Simulation summary

Compound & Space group & Functional & V/N [Å^3/atom] \\
\hline
Y3RhZn2 & P4/mmm & DFT-PBEsol & 21.0 \\